Calculated properties

crystal, space group, theory, net magnetic moment μ [Bohr magnetons per atom]
rhombohedral Cr2Se2Te, R3m, vdW-DF2, 1.20